DFT results

Hf2Zr3NbN6 (space group P3m1, No. 156), under +3.6% shear between [1-100] and [0001]
functional: PET-OMat-S (machine-learned potential)
energy relative to the unstrained cell: 5.306 meV/atom
shear stress: 4.023 GPa

HgZnS2 (space group P3m1), -3.6% biaxial strain in the (0001) plane
functional: GGA-PBEsol
energy relative to the unstrained cell: 20.06 meV/atom
mean in-plane stress, positive in tension: -4.028 GPa

LiGaO2 (space group P4/mmm, No. 123), ε_[001] = -1.6%, uniaxial
functional: LDA
energy relative to the unstrained cell: 3.792 meV/atom
uniaxial stress, positive in tension: -9.489 GPa

K4ZnAsP (space group R3m, No. 160), ε_[11-20] = +1.5%, uniaxial
functional: MACE-MPA-0 (machine-learned potential)
energy relative to the unstrained cell: 0.581 meV/atom
uniaxial stress, positive in tension: 0.344 GPa